Simulation summary

With PBEsol, we obtain for tetragonal Fr2PtH2 [I4/mmm] a lowest zone-centre optic mode frequency (negative when imaginary) of 20.87 1/cm. With LDA, we obtain for the (110) facet of tetragonal SnPtO4 [I4_1md] (11.6-Å-thick slab) a conduction band minimum below the vacuum level of 6.80 eV. With WC, we obtain for the (10-10) facet of rhombohedral PdNiCu2 [R-3m] (6.7-Å-thick slab) a work function of 4.75 eV. With r2SCAN+rVV10, we obtain for the (0001) facet of rhombohedral MgMn2F6 [R-3] (10.1-Å-thick slab) a largest single-site spin moment (m_max) of 4.414 μ_B. With r2SCAN+D3(BJ)-ATM, we obtain for S substituting for P in AcZnPO [P4/nmm] (1 in 8) (remark: doubtful) a substitution energy of -0.47 eV. Calculations on a molybdenum-on-yttrium substitution in rhombohedral Y3ScO6 [R-3] (site fraction 1/12) with PBEsol+DMFT yield a maximum dynamically screened moment of a d shell in the paramagnetic state of 2.755 μ_B and a maximum equal-time d-shell moment of 2.924 μ_B. With HISS, we obtain for a sheet of InGa3TeSe3 [Cm] (2 layers) an electron effective mass of 0.16 m_e. With r2SCAN+SOC, we obtain for a neutral nitrogen vacancy (site 2 of 4) in rhombohedral Y2Sc4AlN7 [R-3m] (cell size N_atoms = 42) a calculated largest energy gap near the Fermi level of 0.587 eV and a calculated energy gap between occupied and unoccupied states of 0.000 eV. With PET-MAD-S 1.6 (machine-learned potential), we obtain for a neutral carbon vacancy in Hf3AlC2 MAX phase (36-atom supercell, referenced to the pure elements) a defect formation energy of 2.93 eV. With PBEsol, we obtain for the (111) surface of antifluorite Mg2Ge [Fm-3m] (7.4 Å film) a conduction band minimum below the vacuum level of 2.75 eV. Calculations on a chlorine-on-carbon substitution (site 2 of 2) in rhombohedral Ti5C4N [R-3m] (site fraction 1/16) with PET-MAD-S 1.6 (machine-learned potential) yield a substitution energy of 0.64 eV. Calculations on tetragonal Pt4NiAg [P4/mmm] with HISS yield a magnetic moment per atom of 0.32 μ_B/atom. With r2SCAN, we obtain for the (11-20) facet of rhombohedral potassium hexafluoroarsenate (KAsF6) [R-3m] (3.7-Å-thick slab) a conduction band minimum below the vacuum level of 2.86 eV. Calculations on La2IrRhB2N2 [P-4m2] with MGGAC yield a calculated electronic band gap of 0.00 eV. Calculations on VSn2TaSe8 [P2/m] with PET-OMat-S (machine-learned potential) (remark: doubtful: it includes the strain energy of another functional's geometry) yield a heat of formation of -0.49 eV atom⁻¹. Calculations on a copper-on-boron substitution in c-boron phosphide (site fraction 1/27) with r2SCAN-L (remark: doubtful: it includes the strain energy of another functional's geometry) yield a substitution energy of 3.14 eV.